DFT results

Ta3CuZn2 (P4/mmm, No. 123) / DFT-PBEsol / bulk modulus B0 182 GPa
V2Mn3 (I4/mmm, No. 139) / DFT-PBEsol / bulk modulus B0 270 GPa
BaMg2O3 (Immm, No. 71) / PET-OMAD-S (machine-learned potential) / bulk modulus B0 112 GPa
Bi2SSeTe (P21/m, No. 11) / PET-OMat-S+D3(BJ) (machine-learned potential) / bulk modulus B0 31 GPa